| compound | symmetry | functional | modulus of rigidity [GPa] | Young's modulus E [GPa] | experimental value |
|---|---|---|---|---|---|
| Ta2W3Si10 | C2/m | r²SCAN | 178 | 419 | - |
| Ta6InSb | Pm-3 | GGA-PBEsol | 41 | 116 | - |
| rhombohedral KNbO3 | R3m | r²SCAN | 41.1 | 111 | - |
| Cu3GaS4 | I-42m | r²SCAN | 27 | 72 | - |
| W2N | P6_3/mmc | r²SCAN | 141 | 376 | W2N (fcc, Fm-3m): Young's modulus 295 GPa (film, 298 K, nanoindentation) |
| Ni3Be2Zn | P4/mmm | r²SCAN | 106 | 268 | - |
| Mo4Al3Ge5 | P1 | r²SCAN | 119 | 292 | - |
| Zr2Sn | P63/mmc | GGA-PBEsol | 59 | 151 | - |